Relaxed structures from a DFT study of Fe on Ge's site at the perfect screw dislocation in Ge (Fd-3m)

They can include metastable forms and reference structures, such as a clean host or a free molecule. Learned potentials proposed many of the starting structures, and made any amorphous part.

The defect in the dipole's cell (FeGe575, charge +2, net moment 2 μB), relaxed in r2SCAN:
576
Lattice="21.2816 -19.7002 2.0054 20.7081 19.7002 -2.014 0 0 16.0607" pbc="T T T"
Ge 30.176 10.257 -1.016
Ge 27.841 9.487 -0.794
Ge 13.865 6.902 -0.657
Ge 13.867 9.362 -0.722
Ge 25.532 6.202 -0.587
Ge 16.185 10.202 -0.588
Ge 23.177 10.277 -0.584
Ge 16.181 12.665 -0.552
Ge 25.487 13.589 -0.622
Ge 18.556 6.136 -0.493
Ge 20.871 6.976 -0.488
Ge 20.858 9.439 -0.534
Ge 23.168 12.743 -0.527
Ge 18.496 13.503 -0.482
Ge 18.592 3.676 -0.341
Ge 18.472 15.964 -0.341
Ge 20.778 16.817 -0.324
Ge 20.712 19.275 -0.059
Ge 16.453 0.379 -0.023
Ge 23.373 0.437 -0.015
Ge 40.799 0.4 -0.002
Ge 14.193 -0.471 0.055
Ge 5.834 0.471 0.081
Ge 30.079 0.585 0.127
Ge 21.089 -2.871 0.289
Ge 25.764 -3.645 0.44
Ge 14.117 -2.935 0.382
Ge 5.713 2.921 0.375
Ge 36.071 3.624 0.384
Ge 33.758 2.758 0.496
Ge 28.07 -2.767 0.586
Ge 8.045 3.673 0.633
Ge 11.828 -6.292 0.747
Ge 11.836 -3.872 0.67
Ge 8.043 6.153 0.739
Ge 30.437 -6.924 0.914
Ge 31.364 6.987 0.859
Ge 31.365 9.444 0.941
Ge 30.449 -9.408 0.978
Ge 10.353 9.426 1.019
Ge 9.473 -6.983 1.076
Ge 10.356 6.957 1.097
Ge 32.765 -6.156 1.237
Ge 29.014 6.303 1.185
Ge 12.691 10.197 1.238
Ge 32.753 -3.677 1.338
Ge 29.008 3.892 1.252
Ge 26.679 10.287 1.268
Ge 26.675 12.757 1.335
Ge 7.065 -2.774 1.432
Ge 12.752 2.801 1.408
Ge 15.049 6.106 1.397
Ge 24.366 6.998 1.44
Ge 17.36 9.4 1.436
Ge 24.354 9.463 1.408
Ge 15.004 13.483 1.442
Ge 26.735 2.956 1.539
Ge 22.047 6.164 1.526
Ge 17.37 6.938 1.487
Ge 19.677 10.238 1.472
Ge 19.667 12.699 1.52
Ge 21.981 13.54 1.504
Ge 4.751 -3.641 1.554
Ge 35.087 -2.933 1.587
Ge 15.072 3.643 1.552
Ge 10.757 -0.565 1.68
Ge 19.772 2.857 1.701
Ge 22.08 3.701 1.675
Ge 21.95 16.001 1.655
Ge 34.945 -0.485 1.877
Ge 17.554 -0.451 2.042
Ge 2.285 0.437 1.981
Ge 12.973 0.373 1.97
Ge 19.86 0.4 1.995
Ge 37.273 0.371 1.983
Ge 26.858 0.536 2.007
Ge 24.547 -0.366 2.068
Ge 6.974 -0.339 2.111
Ge 20.036 -16.842 2.274
Ge 22.341 -15.986 2.295
Ge 22.276 -3.679 2.331
Ge 17.602 -2.91 2.291
Ge 37.246 2.821 2.349
Ge 22.32 -13.525 2.44
Ge 15.292 -3.749 2.391
Ge 24.595 -2.827 2.404
Ge 4.54 3.74 2.387
Ge 17.657 -12.764 2.476
Ge 24.634 -12.683 2.518
Ge 17.652 -10.298 2.535
Ge 19.971 -9.456 2.495
Ge 19.968 -6.99 2.454
Ge 15.305 -6.208 2.531
Ge 22.285 -6.145 2.471
Ge 15.337 -13.606 2.564
Ge 24.634 -10.22 2.558
Ge 26.948 -6.914 2.644
Ge 10.626 -2.891 2.616
Ge 32.555 3.639 2.625
Ge 12.991 -9.489 2.733
Ge 26.951 -9.376 2.702
Ge 12.992 -7.04 2.742
Ge 29.984 0.591 2.699
Ge 29.25 -3.53 2.781
Ge 9.199 3.01 2.766
Ge 32.545 6.108 2.785
Ge 29.256 -6.053 2.862
Ge 9.103 0.6 3.049
Ge 30.177 10.266 3.007
Ge 30.212 2.972 3.149
Ge 33.97 -7.049 3.239
Ge 8.3 -6.13 3.155
Ge 11.546 6.117 3.174
Ge 8.314 -3.655 3.279
Ge 11.551 3.646 3.319
Ge 27.852 7.015 3.261
Ge 13.859 9.398 3.297
Ge 27.847 9.477 3.256
Ge 31.598 -2.876 3.37
Ge 25.536 6.183 3.446
Ge 13.87 6.931 3.363
Ge 16.185 10.212 3.427
Ge 23.173 10.268 3.43
Ge 25.483 13.575 3.382
Ge 18.547 6.128 3.518
Ge 20.865 6.968 3.523
Ge 20.854 9.432 3.478
Ge 16.175 12.673 3.461
Ge 23.165 12.732 3.485
Ge 18.491 13.512 3.533
Ge 36.269 -3.757 3.587
Ge 3.544 -2.839 3.62
Ge 16.266 2.818 3.618
Ge 25.567 3.717 3.566
Ge 38.578 -2.916 3.685
Ge 23.255 2.885 3.702
Ge 18.58 3.665 3.667
Ge 18.466 15.974 3.675
Ge 20.772 16.822 3.695
Fe 28.122 -0.453 3.859
Ge 38.519 -0.456 3.93
Ge 3.378 -0.393 3.98
Ge 21.034 -0.423 4.025
Ge 16.317 0.37 3.996
Ge 23.326 0.428 4.009
Ge 33.865 0.374 3.994
Ge 40.822 0.397 3.982
Ge 20.69 19.278 3.98
Ge 13.994 -0.486 4.104
Ge 5.636 0.459 4.061
Ge 23.518 -16.809 4.277
Ge 18.852 -16.033 4.313
Ge 18.772 -3.729 4.315
Ge 21.081 -2.88 4.299
Ge 31.6 -0.546 4.281
Ge 14.114 -2.936 4.395
Ge 5.71 2.923 4.392
Ge 36.055 3.639 4.416
Ge 18.83 -13.57 4.465
Ge 25.806 -13.502 4.528
Ge 21.145 -12.725 4.456
Ge 21.14 -10.262 4.506
Ge 16.478 -7.027 4.526
Ge 23.451 -6.958 4.506
Ge 18.793 -6.191 4.454
Ge 25.778 -3.662 4.476
Ge 14.165 -12.789 4.618
Ge 16.48 -9.49 4.558
Ge 23.458 -9.422 4.551
Ge 25.771 -6.127 4.616
Ge 11.779 -3.686 4.647
Ge 33.731 2.802 4.557
Ge 28.127 -12.685 4.704
Ge 14.165 -10.331 4.691
Ge 28.126 -10.227 4.724
Ge 11.782 -6.166 4.749
Ge 7.989 3.86 4.688
Ge 28.053 -2.72 4.764
Ge 7.999 6.28 4.771
Ge 30.452 -6.972 4.908
Ge 31.353 6.935 4.863
Ge 31.353 9.406 4.949
Ge 30.452 -9.438 4.974
Ge 10.359 9.432 5.035
Ge 9.466 -6.967 5.104
Ge 10.353 6.97 5.105
Ge 32.809 -6.291 5.233
Ge 29.041 6.111 5.207
Ge 32.818 -3.871 5.303
Ge 29.05 3.618 5.288
Ge 12.69 10.209 5.283
Ge 26.66 10.309 5.281
Ge 7.074 -2.816 5.414
Ge 15.047 6.09 5.409
Ge 17.359 9.397 5.449
Ge 24.347 9.461 5.424
Ge 26.657 12.767 5.354
Ge 12.762 2.762 5.454
Ge 26.752 2.763 5.524
Ge 22.038 6.164 5.54
Ge 17.368 6.932 5.503
Ge 24.356 6.995 5.453
Ge 19.679 10.236 5.485
Ge 19.67 12.701 5.53
Ge 15.008 13.483 5.465
Ge 21.987 13.544 5.515
Ge 4.755 -3.663 5.555
Ge 35.095 -2.942 5.595
Ge 15.079 3.621 5.571
Ge 9.07 0.552 5.692
Ge 19.76 2.855 5.71
Ge 22.068 3.701 5.68
Ge 21.96 16.008 5.665
Ge 26.872 0.236 5.806
Ge 35.129 -0.476 5.898
Ge 17.548 -0.456 6.006
Ge 6.854 -0.388 5.976
Ge 24.51 -0.422 6.037
Ge 2.282 0.434 6.048
Ge 19.836 0.397 5.975
Ge 37.401 0.371 5.986
Ge 12.854 0.327 6.132
Ge 20.04 -16.848 6.282
Ge 22.345 -15.999 6.305
Ge 22.239 -3.706 6.345
Ge 17.591 -2.914 6.296
Ge 15.283 -3.759 6.409
Ge 24.544 -2.868 6.405
Ge 37.265 2.816 6.353
Ge 4.538 3.738 6.401
Ge 22.323 -13.537 6.453
Ge 17.652 -12.762 6.496
Ge 24.637 -12.698 6.533
Ge 19.964 -9.463 6.514
Ge 19.955 -7.001 6.474
Ge 15.299 -6.22 6.538
Ge 22.268 -6.164 6.489
Ge 15.334 -13.6 6.593
Ge 17.648 -10.3 6.553
Ge 24.629 -10.239 6.573
Ge 9.199 2.876 6.634
Ge 12.976 -9.503 6.717
Ge 26.954 -9.431 6.714
Ge 12.976 -7.04 6.706
Ge 26.946 -6.97 6.659
Ge 32.498 3.632 6.692
Ge 29.272 -3.727 6.754
Ge 10.627 -3.019 6.779
Ge 32.52 6.106 6.817
Ge 29.273 -6.18 6.872
Ge 31.682 -0.627 6.947
Ge 30.172 10.243 7.013
Ge 10.724 -0.609 7.067
Ge 8.278 -6.126 7.18
Ge 31.615 -3.039 7.236
Ge 11.526 6.11 7.183
Ge 27.842 7.004 7.215
Ge 27.839 9.461 7.233
Ge 33.969 -7.035 7.3
Ge 8.274 -3.657 7.328
Ge 30.187 2.855 7.342
Ge 11.511 3.636 7.303
Ge 13.868 9.359 7.306
Ge 25.542 6.134 7.423
Ge 13.865 6.9 7.372
Ge 16.185 10.202 7.442
Ge 23.175 10.277 7.444
Ge 25.486 13.589 7.408
Ge 25.571 3.65 7.541
Ge 18.553 6.136 7.535
Ge 20.869 6.975 7.539
Ge 20.856 9.439 7.495
Ge 16.182 12.665 7.476
Ge 23.166 12.743 7.503
Ge 18.496 13.504 7.547
Ge 36.273 -3.758 7.597
Ge 3.564 -2.842 7.626
Ge 16.281 2.825 7.644
Ge 38.576 -2.914 7.709
Ge 23.241 2.869 7.699
Ge 18.589 3.674 7.686
Ge 18.474 15.966 7.687
Ge 20.778 16.819 7.706
Ge 33.823 0.314 7.869
Ge 38.512 -0.458 7.984
Ge 3.517 -0.393 8.001
Ge 20.983 -0.431 8.022
Ge 27.823 -0.431 8.032
Ge 16.451 0.377 8.002
Ge 23.284 0.413 7.98
Ge 40.798 0.4 8.017
Ge 20.711 19.277 7.964
Ge 14.19 -0.471 8.083
Ge 5.835 0.471 8.112
Ge 23.512 -16.807 8.302
Ge 18.862 -16.029 8.322
Ge 18.754 -3.729 8.329
Ge 21.06 -2.886 8.311
Ge 30.031 0.536 8.307
Ge 14.114 -2.937 8.411
Ge 5.713 2.92 8.406
Ge 36.064 3.617 8.42
Ge 18.836 -13.568 8.477
Ge 21.149 -12.727 8.467
Ge 21.141 -10.265 8.52
Ge 16.463 -7.031 8.544
Ge 23.45 -6.967 8.519
Ge 18.779 -6.193 8.47
Ge 25.754 -3.676 8.468
Ge 33.749 2.752 8.538
Ge 25.807 -13.504 8.553
Ge 14.144 -12.781 8.64
Ge 16.47 -9.494 8.575
Ge 23.457 -9.428 8.565
Ge 25.769 -6.136 8.621
Ge 28.078 -2.84 8.647
Ge 14.143 -10.311 8.706
Ge 11.834 -3.877 8.7
Ge 8.046 3.67 8.665
Ge 28.121 -12.671 8.772
Ge 28.125 -10.219 8.773
Ge 11.825 -6.298 8.777
Ge 8.044 6.148 8.773
Ge 30.466 -6.995 8.937
Ge 31.35 6.967 8.893
Ge 30.464 -9.455 9.004
Ge 31.357 9.428 8.972
Ge 9.47 -6.993 9.106
Ge 10.359 6.947 9.133
Ge 10.359 9.412 9.059
Ge 28.997 6.267 9.219
Ge 32.778 -6.179 9.265
Ge 28.988 3.845 9.289
Ge 12.695 10.187 9.272
Ge 26.679 10.281 9.29
Ge 32.779 -3.701 9.358
Ge 12.752 2.803 9.441
Ge 15.049 6.106 9.429
Ge 24.37 6.977 9.447
Ge 24.357 9.448 9.424
Ge 26.674 12.753 9.361
Ge 7.064 -2.774 9.463
Ge 17.37 6.937 9.519
Ge 17.359 9.4 9.467
Ge 19.676 10.237 9.503
Ge 15.009 13.479 9.474
Ge 21.978 13.542 9.533
Ge 4.749 -3.641 9.585
Ge 35.107 -2.942 9.613
Ge 26.713 2.894 9.589
Ge 15.073 3.642 9.585
Ge 22.047 6.157 9.55
Ge 19.664 12.7 9.551
Ge 10.759 -0.566 9.712
Ge 19.767 2.852 9.726
Ge 22.078 3.694 9.694
Ge 21.948 16.002 9.686
Ge 34.987 -0.491 9.89
Ge 24.376 -0.41 10.049
Ge 2.285 0.437 10.008
Ge 12.977 0.374 10.003
Ge 19.841 0.396 10.022
Ge 26.634 0.433 9.95
Ge 37.302 0.371 10.001
Ge 17.54 -0.454 10.073
Ge 6.973 -0.339 10.143
Ge 20.035 -16.843 10.301
Ge 22.34 -15.989 10.323
Ge 17.594 -2.914 10.323
Ge 15.285 -3.753 10.422
Ge 22.238 -3.703 10.353
Ge 24.545 -2.856 10.405
Ge 37.254 2.82 10.377
Ge 4.541 3.74 10.418
Ge 22.319 -13.528 10.47
Ge 17.651 -12.771 10.508
Ge 24.633 -12.688 10.548
Ge 19.963 -9.466 10.526
Ge 19.954 -7.003 10.484
Ge 22.269 -6.163 10.499
Ge 15.331 -13.612 10.596
Ge 17.646 -10.306 10.566
Ge 24.633 -10.227 10.589
Ge 15.299 -6.214 10.562
Ge 10.626 -2.892 10.646
Ge 26.95 -9.385 10.733
Ge 26.956 -6.928 10.673
Ge 32.548 3.64 10.669
Ge 12.984 -9.499 10.764
Ge 12.986 -7.047 10.773
Ge 29.314 -3.67 10.763
Ge 9.2 3.008 10.799
Ge 32.545 6.109 10.821
Ge 29.294 -6.139 10.875
Ge 30.099 0.588 10.942
Ge 30.176 10.268 11.035
Ge 9.103 0.599 11.081
Ge 8.299 -6.132 11.183
Ge 30.198 3 11.212
Ge 11.545 6.119 11.213
Ge 33.98 -7.06 11.27
Ge 8.314 -3.657 11.309
Ge 27.846 7.022 11.285
Ge 13.86 9.397 11.333
Ge 27.844 9.481 11.281
Ge 31.63 -2.909 11.387
Ge 11.551 3.646 11.355
Ge 13.871 6.93 11.397
Ge 25.482 13.574 11.408
Ge 18.55 6.126 11.549
Ge 25.527 6.195 11.465
Ge 20.855 9.429 11.506
Ge 16.186 10.211 11.46
Ge 23.175 10.262 11.45
Ge 16.174 12.672 11.497
Ge 23.166 12.728 11.509
Ge 36.279 -3.762 11.618
Ge 25.545 3.736 11.585
Ge 20.869 6.964 11.551
Ge 18.49 13.512 11.567
Ge 38.585 -2.916 11.716
Ge 3.542 -2.838 11.651
Ge 16.269 2.817 11.651
Ge 23.241 2.888 11.73
Ge 18.585 3.662 11.7
Ge 18.465 15.975 11.711
Ge 20.77 16.822 11.728
Ge 27.979 -0.35 11.892
Ge 38.536 -0.456 11.957
Ge 3.375 -0.392 12.01
Ge 16.324 0.37 12.036
Ge 23.284 0.434 12.036
Ge 33.978 0.372 12.02
Ge 40.833 0.399 12.011
Ge 20.688 19.279 12.016
Ge 13.999 -0.485 12.14
Ge 21.005 -0.423 12.062
Ge 5.634 0.46 12.092
Ge 23.519 -16.808 12.306
Ge 18.858 -16.031 12.342
Ge 18.768 -3.73 12.347
Ge 21.075 -2.88 12.329
Ge 31.769 -0.579 12.289
Ge 14.115 -2.936 12.428
Ge 5.71 2.924 12.423
Ge 36.069 3.644 12.447
Ge 18.833 -13.568 12.495
Ge 21.148 -12.723 12.487
Ge 21.143 -10.259 12.536
Ge 23.456 -6.953 12.531
Ge 18.791 -6.191 12.485
Ge 25.749 -3.641 12.477
Ge 25.807 -13.502 12.559
Ge 16.479 -9.49 12.589
Ge 23.461 -9.418 12.58
Ge 16.476 -7.027 12.557
Ge 25.776 -6.11 12.634
Ge 28.065 -2.778 12.602
Ge 33.753 2.8 12.581
Ge 14.165 -12.788 12.65
Ge 28.127 -12.686 12.735
Ge 14.164 -10.331 12.723
Ge 11.78 -3.685 12.678
Ge 7.989 3.861 12.719
Ge 28.127 -10.229 12.756
Ge 11.782 -6.165 12.779
Ge 7.999 6.282 12.803
Ge 30.464 -6.986 12.949
Ge 31.361 6.958 12.895
Ge 30.455 -9.447 13.014
Ge 31.358 9.423 12.98
Ge 9.466 -6.966 13.133
Ge 10.349 6.979 13.145
Ge 10.354 9.445 13.08
Ge 29.042 6.164 13.242
Ge 32.82 -6.302 13.264
Ge 32.83 -3.883 13.34
Ge 29.045 3.691 13.327
Ge 12.688 10.212 13.319
Ge 26.66 10.316 13.308
Ge 7.073 -2.816 13.443
Ge 15.05 6.09 13.441
Ge 24.346 9.47 13.45
Ge 26.657 12.772 13.382
Ge 12.764 2.762 13.487
Ge 17.371 6.931 13.534
Ge 24.353 7.009 13.479
Ge 17.362 9.396 13.48
Ge 19.681 10.235 13.515
Ge 15.005 13.485 13.501
Ge 21.989 13.54 13.544
Ge 4.755 -3.664 13.584
Ge 35.107 -2.942 13.626
Ge 26.718 2.924 13.595
Ge 15.082 3.621 13.603
Ge 22.04 6.167 13.572
Ge 19.671 12.699 13.561
Ge 9.069 0.552 13.723
Ge 19.765 2.856 13.746
Ge 22.072 3.704 13.719
Ge 21.961 16.005 13.695
Ge 35.189 -0.477 13.94
Ge 26.83 0.479 13.899
Ge 6.853 -0.388 14.007
Ge 24.521 -0.384 14.042
Ge 19.854 0.4 14.031
Ge 37.444 0.373 14.025
Ge 17.561 -0.453 14.052
Ge 2.28 0.435 14.081
Ge 12.855 0.328 14.166
Ge 20.046 -16.845 14.312
Ge 22.349 -15.995 14.335
Ge 17.598 -2.91 14.332
Ge 15.289 -3.755 14.442
Ge 22.258 -3.683 14.372
Ge 24.57 -2.832 14.43
Ge 37.278 2.819 14.383
Ge 4.538 3.742 14.432
Ge 22.327 -13.532 14.484
Ge 17.659 -12.755 14.526
Ge 19.972 -9.453 14.543
Ge 19.966 -6.989 14.503
Ge 22.282 -6.147 14.516
Ge 15.342 -13.594 14.623
Ge 24.641 -12.69 14.563
Ge 17.654 -10.292 14.583
Ge 24.634 -10.229 14.603
Ge 15.304 -6.215 14.569
Ge 12.982 -9.493 14.747
Ge 26.958 -9.412 14.74
Ge 12.981 -7.032 14.737
Ge 26.951 -6.945 14.681
Ge 29.263 -3.646 14.741
Ge 9.199 2.876 14.665
Ge 32.521 3.654 14.707
Ge 10.627 -3.018 14.809
Ge 32.534 6.126 14.843
Ge 29.27 -6.118 14.877
Ge 31.738 -0.615 14.901
Ge 10.724 -0.609 15.097
Ge 8.278 -6.124 15.21
Ge 11.526 6.111 15.214
Ge 33.965 -7.031 15.341
Ge 31.618 -3.016 15.254
Ge 30.205 2.922 15.348
Ge 11.51 3.637 15.333
Ge 27.842 7.039 15.253
Ge 8.275 -3.655 15.357
Ge 36.267 -3.757 15.637
Ge 25.553 3.748 15.6
Ge 38.572 -2.913 15.745
Ge 3.565 -2.843 15.656
Ge 16.285 2.826 15.676
Ge 23.254 2.891 15.745
Ge 33.846 0.323 15.883
Ge 38.515 -0.458 16.035
Ge 3.516 -0.393 16.033
Ge 27.847 -0.343 16.032
Ge 21.046 -0.413 16.077
Ge 23.513 -16.805 16.334
Ge 18.871 -16.022 16.353
Ge 18.775 -3.717 16.362
Ge 18.842 -13.562 16.508
Ge 21.155 -12.719 16.497
Ge 21.148 -10.257 16.55
Ge 23.459 -6.952 16.547
Ge 18.791 -6.181 16.5
Ge 25.809 -13.498 16.584
Ge 16.479 -9.484 16.605
Ge 23.464 -9.415 16.594
Ge 16.474 -7.021 16.574
Ge 25.776 -6.112 16.646
Ge 14.156 -12.767 16.667
Ge 14.152 -10.299 16.736
Ge 28.122 -12.661 16.801
Ge 28.123 -10.206 16.8
